compound, space group, theory, result
strontium chromium fluoride (SrCrF6), "C2/m, no. 12", GW (G₀W₀@r²SCAN), computed least direct gap 3.24 eV; computed band gap with spin-orbit coupling 3.23 eV; distance between the two spins' valence tops 1.99 eV; distance between the two spins' conduction bottoms 1.39 eV; quasiparticle weight at valence top 0.71; quasiparticle weight at conduction bottom 0.70
Ni6ZnP, R-3m, r2SCAN meta-GGA, unscreened plasma energy of free electrons 3.97 eV; least unscreened plasma energy over polarisations 3.87 eV; lowest plasmon 16.69 eV; plasmonic quality −ε1/ε2 at 633 nm 0.10; sunlight absorbed by an opaque piece 40 %; daylight through a 10 nm film 26 %
Mg4Cu2In5 intermetallic, "P2/m, no. 10", r2SCAN meta-GGA, shear modulus 21.1 GPa; Young's modulus 56.0 GPa; Poisson ratio 0.33; density 5.84 g/cm³; hydrostatic bulk modulus 53.4 GPa; universal anisotropy index 0.84
cesium tetrafluoroarsenate(III) (CsAsF4), "P2_1, no. 4", r2SCAN meta-GGA, elastic constant (C11) 23.6 GPa; elastic constant (C12) 13.2 GPa; elastic constant (C13) 11.3 GPa; elastic constant (C22) 21.5 GPa; elastic constant (C23) 6.6 GPa; elastic constant (C33) 30.5 GPa